DFT-r2SCAN gives monoclinic Ba2La2Ge4O13 in C2/c a closest Ge–O contact distance of 1.72 Å, a closest La–O contact distance of 2.39 Å and a closest Ba–O contact distance of 2.74 Å.

r2SCAN+U gives UNp2O6 in Immm a closest Np–O contact distance of 2.35 Å and a closest U–O contact distance of 2.36 Å.

DFT-r2SCAN predicts that SrCu4Ga2 in I4/mcm has a Cu–Cu nearest-neighbor distance of 2.42 Å, a closest Cu–Ga contact distance of 2.53 Å and a closest Sr–Cu contact distance of 3.09 Å.

DFT-r2SCAN predicts that Zr6MnFe in Amm2 has a closest Zr–Fe contact distance of 2.62 Å and a closest Zr–Mn contact distance of 2.77 Å.

DFT-r2SCAN predicts that orthorhombic Pd3RhTe2 in Ibam has a closest Rh–Te contact distance of 2.67 Å and a closest Pd–Te contact distance of 2.70 Å.

DFT-r2SCAN predicts that orthorhombic Ta3RuRh2 in Imma has a closest Ta–Ru contact distance of 2.72 Å and a closest Ta–Rh contact distance of 2.75 Å.

DFT-r2SCAN predicts that WPd6Ag in P4/mmm has a Pd–Pd nearest-neighbor distance of 2.70 Å, a closest W–Pd contact distance of 2.70 Å and a closest Pd–Ag contact distance of 2.78 Å.

DFT-r2SCAN predicts that monoclinic Mn5S6 in C2/m has a closest Mn–S contact distance of 2.46 Å.

r2SCAN+rVV10 predicts that orthorhombic Cs2BaCaBr6 in Pmmn has a closest Ca–Br contact distance of 2.83 Å, a closest Ba–Br contact distance of 3.11 Å and a closest Cs–Br contact distance of 3.74 Å.

DFT-r2SCAN gives Y2ScS3 in P-3m1 a closest Sc–S contact distance of 2.64 Å and a closest Y–S contact distance of 2.75 Å.

DFT-r2SCAN predicts that Ca2Au6Ge3 in P-62m has a closest Au–Ge contact distance of 2.48 Å and a closest Ca–Au contact distance of 3.14 Å.

r2SCAN+rVV10 gives orthorhombic Cs2KNaTe2 in Ibam a closest Na–Te contact distance of 3.19 Å, a closest K–Te contact distance of 3.40 Å and a closest Cs–Te contact distance of 3.81 Å.

DFT-r2SCAN gives Ba3Mg8Ag3 in Immm a closest Mg–Ag contact distance of 2.82 Å, a closest Ba–Ag contact distance of 3.50 Å and a closest Ba–Mg contact distance of 3.53 Å.

r2SCAN+rVV10 gives rhombohedral RbReCl6 in R-3 a closest Re–Cl contact distance of 2.32 Å and a closest Rb–Cl contact distance of 3.45 Å.

r2SCAN+rVV10 predicts that trigonal Cs2RbSb2Cl9 in P-3m1 has a closest Sb–Cl contact distance of 2.51 Å, a closest Cs–Cl contact distance of 3.71 Å and a closest Rb–Cl contact distance of 3.72 Å.

DFT-r2SCAN predicts that ZrTi6Sn6 in P6/mmm has a Ti–Ti nearest-neighbor distance of 2.83 Å, a closest Ti–Sn contact distance of 2.87 Å and a closest Zr–Sn contact distance of 2.99 Å.

DFT-r2SCAN predicts that cubic HfZrMoPt in F-43m has a closest Hf–Mo contact distance of 2.86 Å and a closest Zr–Pt contact distance of 2.86 Å.

DFT-r2SCAN gives rhombohedral IrPt2Au in R-3m a closest Ir–Pt contact distance of 2.72 Å and an Au–Au nearest-neighbor distance of 2.79 Å.

DFT-r2SCAN predicts that orthorhombic RuIr in Pmmn has a closest Ru–Ir contact distance of 2.67 Å and a Ru–Ru nearest-neighbor distance of 2.67 Å.

r2SCAN+rVV10 gives monoclinic Ba2CaYSe4 in P2/m a closest Y–Se contact distance of 2.92 Å, a closest Ca–Se contact distance of 2.97 Å and a closest Ba–Se contact distance of 3.22 Å.

DFT-r2SCAN predicts that YMg9Pd3 in C2/m has a closest Mg–Pd contact distance of 2.73 Å and a closest Y–Mg contact distance of 3.27 Å.

r2SCAN+rVV10 gives triclinic C20H22CuN4O8 in P-1 a closest H–O contact distance of 0.97 Å, a closest N–H contact distance of 1.02 Å, a closest H–C contact distance of 1.07 Å, a closest C–O contact distance of 1.26 Å, a closest N–C contact distance of 1.32 Å and a C–C nearest-neighbor distance of 1.38 Å.

DFT-r2SCAN predicts that triclinic HgZn2NpO6 in P-1 has a closest Zn–O contact distance of 1.89 Å, a closest Np–O contact distance of 1.94 Å and a closest Hg–O contact distance of 2.00 Å.

r2SCAN+rVV10 gives monoclinic RuC4O4I2 in C2/c a closest C–O contact distance of 1.13 Å, a closest Ru–C contact distance of 1.91 Å and a closest Ru–I contact distance of 2.76 Å.

r2SCAN+rVV10 predicts that C24H40N2O12 in P-1 has a closest H–O contact distance of 0.97 Å, a closest H–N contact distance of 1.04 Å, a closest C–H contact distance of 1.08 Å, a closest C–O contact distance of 1.26 Å and a C–C nearest-neighbor distance of 1.33 Å.

DFT-r2SCAN gives Th2Zn17-type Y2Fe17N3 a closest Fe–N contact distance of 1.89 Å, a Fe–Fe nearest-neighbor distance of 2.41 Å and a closest Y–N contact distance of 2.51 Å.

r2SCAN+rVV10 predicts that monoclinic TlAgTiTe3 in P2_1/m has a closest Ti–Te contact distance of 2.72 Å, a closest Ag–Te contact distance of 2.73 Å and a closest Tl–Te contact distance of 3.39 Å.

DFT-r2SCAN predicts that cubic Ni2PdSn in Fm-3m has a closest Ni–Pd contact distance of 2.61 Å and a closest Ni–Sn contact distance of 2.61 Å.

r2SCAN+U gives trigonal Fe3B7O13Cl boracite a closest B–O contact distance of 1.37 Å, a closest Fe–O contact distance of 2.02 Å and a closest Fe–Cl contact distance of 2.54 Å.

DFT-r2SCAN gives cubic V6NiAu in Pm-3 a V–V nearest-neighbor distance of 2.31 Å, a closest V–Ni contact distance of 2.65 Å and a closest V–Au contact distance of 2.68 Å.

DFT-r2SCAN gives tetragonal Ca2Rh5GaGe2 in P4/mbm a closest Rh–Ge contact distance of 2.45 Å, a closest Rh–Ga contact distance of 2.68 Å and a closest Ca–Ge contact distance of 2.81 Å.

DFT-r2SCAN predicts that LiSbSeS in Cc has a closest Sb–S contact distance of 2.37 Å, a closest Li–S contact distance of 2.64 Å and a closest Sb–Se contact distance of 2.70 Å.